When the reaction Ru(C6H6)(tmm)(g) + 2 (CH3)3CNH2(g) → Ru(s) + 8 C2H4(g) + 2 HCN(g) (tmm: trimethylenemethane) is calculated with ωB97M(2) with measured sublimation enthalpies (remark: the same calculation in ωB97M-V missed its lab check), the ΔHr at 298 K is 7.38 eV. We ran ωB97M-V with measured sublimation enthalpies on MoF5 + 5/3 (CH3)3CNH2 → Mo + 5/3 CH3C(CH2)CH3 + 5/6 N2 + 5 HF (Mo solid, all other species in the gas phase) (remark: this method missed its lab check) and found that its ΔHr at 298 K is 1.41 eV.